O vacancy decorated with NH near the interface of amorphous Al2O3 on amorphous InGaZnO4, 6.4 Å into the amorphous InGaZnO4 from interface 1; r2SCAN (remark: one site in one model; the passivant doesn't stay bonded at the defect; this method missed its lab check); O-H bond distance, charge state +4: 0.977 angstrom; ω_e of the O-H stretch, charge state +4: 3524 cm^-1; O-H stretching-mode wavenumber including anharmonicity, charge state +4: 3304 cm^-1; harmonic O-D stretching-mode wavenumber in the +4 charge state: 2566 cm^-1; anharmonic O-D stretch wavenumber at charge state +4: 2449 cm^-1
O vacancy with an extra SH near the interface between amorphous InGaZnO4 and its amorphous SiO2 overlayer (structural model 2), 1.2 Å into the amorphous InGaZnO4 from interface 1; r2SCAN (remark: one site in one model; the passivant doesn't stay bonded at the defect; this method missed its lab check); O-H bond distance, charge state +1: 0.997 angstrom; ω_e of the O-H stretch, charge state +1: 3095 cm^-1; O-H stretching-mode wavenumber including anharmonicity, charge state +1: 2751 cm^-1; harmonic O-D stretching-mode wavenumber in the +1 charge state: 2253 cm^-1; anharmonic O-D stretch wavenumber at charge state +1: 2073 cm^-1
O vacancy decorated with NH near the interface of amorphous HfO2 on amorphous In2O3, 1.0 Å into the amorphous HfO2 from interface 1; r2SCAN (remark: one site in one model; the passivant doesn't stay bonded at the defect; its depth differs with its charge; this method missed its lab check); O-H bond distance, charge state +4: 0.966 angstrom; ω_e of the O-H stretch, charge state +4: 3732 cm^-1; O-H stretching-mode wavenumber including anharmonicity, charge state +4: 3551 cm^-1; harmonic O-D stretching-mode wavenumber in the +4 charge state: 2717 cm^-1; anharmonic O-D stretch wavenumber at charge state +4: 2621 cm^-1
Al replacing Ga, plus added H, near the interface of an amorphous HfO2 layer on amorphous InGa3Zn2O8, 1.1 Å into the amorphous InGa3Zn2O8 from interface 1; r2SCAN (remark: one site in one model; this method missed its lab check); O-H bond distance, charge state +1: 0.977 angstrom; ω_e of the O-H stretch, charge state +1: 3432 cm^-1; O-H stretching-mode wavenumber including anharmonicity, charge state +1: 3143 cm^-1; harmonic O-D stretching-mode wavenumber in the +1 charge state: 2498 cm^-1; anharmonic O-D stretch wavenumber at charge state +1: 2346 cm^-1